With r²SCAN, we obtain for vanadium substituting for chromium in Ta3CrC4 (space group P4/mmm) (1 in 4) an electronic DOS in a window of about ±0.4 eV centered on the Fermi energy of 0.365 states/eV per atom, a spin polarization ratio near the Fermi energy of 22.30 %, a net μ_spin per cell of 7.97 Bohr magnetons and a max. atomic spin moment m_s of 2.549 Bohr magnetons.